Calculated properties

crystal, space group, case, theory, remark, result
Nb2Mn3Pt, R-3m, "neutral Pt-on-Nb antisite, 24-atom cell", HSE06, -, average DOS within approximately ±0.4 eV of the Fermi level 0.593 states/eV per atom
rhombohedral In2 Ir3 Zr2, "R3̄m, no. 166", "neutral Zr-site vacancy (VZr), 28-atom cell", r2SCAN+D3(BJ)-ATM, -, average DOS within approximately ±0.4 eV of the Fermi level 0.400 states/eV per atom
monoclinic Bi1 In1 Pd2 Sb1, "C2/m, no. 12", -, r2SCAN+SOC, -, average DOS within approximately ±0.4 eV of the Fermi level 0.352 states/eV per atom
cubic Cu7 O12 Sr1, "Im3̄, no. 204", -, vdW-DF3-opt1, -, average DOS within approximately ±0.4 eV of the Fermi level 0.542 states/eV per atom
rhombohedral Li6 Mg1 Na9, "R3m, no. 160", middle pair, r²SCAN, -, average DOS within approximately ±0.4 eV of the Fermi level 0.477 states/eV per atom
Zr5Sn4, P63/mcm, "Hf substituting for Zr (7-fold site), 1 in 20", r²SCAN, -, average DOS within approximately ±0.4 eV of the Fermi level 0.546 states/eV per atom
monoclinic C1 Hf8 N5, "Cm, no. 8", "neutral interstitial O atom (Oᵢ), 28-atom cell", PBEsol, -, average DOS within approximately ±0.4 eV of the Fermi level 0.401 states/eV per atom
hexagonal Cu3 Ga2 Sc1, "P6₃/mmc, no. 194", "neutral interstitial H atom (Hᵢ), 36-atom cell", r²SCAN, -, average DOS within approximately ±0.4 eV of the Fermi level 0.327 states/eV per atom
hexagonal As2 Cu1 Pd1 Sr2, "P6̄m2, no. 187", "neutral Cu on the Pd site (CuPd), 24-atom cell", PBEsol, -, average DOS within approximately ±0.4 eV of the Fermi level 0.195 states/eV per atom
trigonal Mo5 N3 W1, "P3m1, no. 156", "neutral N-site vacancy (VN) (site 1 of 3), 36-atom cell", PBEsol, -, average DOS within approximately ±0.4 eV of the Fermi level 0.621 states/eV per atom
monoclinic Ag9 Mg2 Sr1, "C2/m, no. 12", -, PBEsol, -, average DOS within approximately ±0.4 eV of the Fermi level 0.336 states/eV per atom
monoclinic As2 Cu6 P1 S7, "Pm, no. 6", far pair, WC, -, average DOS within approximately ±0.4 eV of the Fermi level 0.311 states/eV per atom
tetragonal La1 Mn4 Si4 Y1, "P4/mmm, no. 123", "neutral Mn on the Si site (MnSi) (4-fold site), 30-atom cell", r2SCAN+rVV10, -, average DOS within approximately ±0.4 eV of the Fermi level 0.629 states/eV per atom; electron spin polarization in an energy window around EF -27.97 %; net spin magnetization integrated over the cell 32.17 Bohr magnetons; largest atomic spin magnetic moment 3.259 Bohr magnetons
orthorhombic Cu6 Ga1 Mn1, "Amm2, no. 38", "Sn substituting for Ga (SnGa), 1 in 4", PBEsol, -, average DOS within approximately ±0.4 eV of the Fermi level 0.418 states/eV per atom; net spin magnetization integrated over the cell 0.035 Bohr magnetons; largest atomic spin magnetic moment 3.650 Bohr magnetons
monoclinic Ag2 La3 Pt7, "C2/m, no. 12", -, PBEsol, -, average DOS within approximately ±0.4 eV of the Fermi level 0.561 states/eV per atom
Mg2ScCu, C2/m, "Li substituting for Mg (12-fold site), 1 in 16", LDA, -, average DOS within approximately ±0.4 eV of the Fermi level 0.703 states/eV per atom
monoclinic La4 Pd1 S2 Se1, "P2/m, no. 10", -, PBEsol, -, average DOS within approximately ±0.4 eV of the Fermi level 0.611 states/eV per atom
Ta3Nb2VC6, P3m1, -, SG4, -, average DOS within approximately ±0.4 eV of the Fermi level 0.371 states/eV per atom
tetragonal ordered Zr₂.₅Ti₀.₅Si₂, "P4/m, no. 83", -, PBEsol, -, average DOS within approximately ±0.4 eV of the Fermi level 0.761 states/eV per atom; ΔE_mix vs. P4/mbm Ti₃Si₂ and P4/mbm Zr₃Si₂ 3.888 meV atom⁻¹
hexagonal molybdenum mononitride (MoN), "P6₃/mmc, no. 194", "Fe substituting for Mo (FeMo) (site 2 of 2), 1 in 16", vdW-DF2, -, average DOS within approximately ±0.4 eV of the Fermi level 0.417 states/eV per atom; electron spin polarization in an energy window around EF 0.63 %; net spin magnetization integrated over the cell 3.751 Bohr magnetons; largest atomic spin magnetic moment 3.035 Bohr magnetons
Mg4PdAg2, R-3m, "Hg substituting for Ag, 1 in 8", HSE06, -, average DOS within approximately ±0.4 eV of the Fermi level 0.281 states/eV per atom
hexagonal In3 Ru2 Sc3, "P6̄2m, no. 189", "Cd substituting for In (CdIn), 1 in 9", r2SCAN+SOC, -, average DOS within approximately ±0.4 eV of the Fermi level 0.656 states/eV per atom
trigonal Pt3 S2 Se8 Sn2, "P3m1, no. 156", -, HSE12, -, average DOS within approximately ±0.4 eV of the Fermi level 0.045 states/eV per atom
orthorhombic In1 Mn1 S3 Ti1, "Cmcm, no. 63", "neutral In-site vacancy (VIn), 36-atom cell", PBEsol, not the ground state, average DOS within approximately ±0.4 eV of the Fermi level 0.545 states/eV per atom; electron spin polarization in an energy window around EF -26.94 %; net spin magnetization integrated over the cell 17.77 Bohr magnetons; largest atomic spin magnetic moment 3.100 Bohr magnetons
hexagonal Sb2Te, P-3m1, -, HSEsol, -, average DOS within approximately ±0.4 eV of the Fermi level 0.106 states/eV per atom
A15 Ti₃Pd, -, "Pt substituting for Pd (PtPd), 1 in 8", r2SCAN+SOC, -, average DOS within approximately ±0.4 eV of the Fermi level 1.236 states/eV per atom
Zr3GeSi, C2/m, "Sn substituting for Si, 1 in 6", HSE06, -, average DOS within approximately ±0.4 eV of the Fermi level 0.587 states/eV per atom
cubic Co1 Ga1 Ge1 Ru1, "F4̄3m, no. 216", "Si substituting for Ga (SiGa), 1 in 8", HSE06, -, average DOS within approximately ±0.4 eV of the Fermi level 0.386 states/eV per atom
monoclinic Pt5 Rh7, "C2/m, no. 12", -, HSE03, -, average DOS within approximately ±0.4 eV of the Fermi level 1.189 states/eV per atom
monoclinic Mo1 S3 Se7 Ta4, "Cm, no. 8", "As substituting for S (AsS) (site 3 of 3), 1 in 9", BEEF-vdW, -, average DOS within approximately ±0.4 eV of the Fermi level 0.553 states/eV per atom
NiPd3Cu8Si4, Immm, -, r²SCAN, -, average DOS within approximately ±0.4 eV of the Fermi level 0.315 states/eV per atom
Ti5TaAl6, Cmmm, "neutral Ti vacancy (next to 8 Al and 4 Ti), 36-atom cell", v2-sregTM, -, average DOS within approximately ±0.4 eV of the Fermi level 0.788 states/eV per atom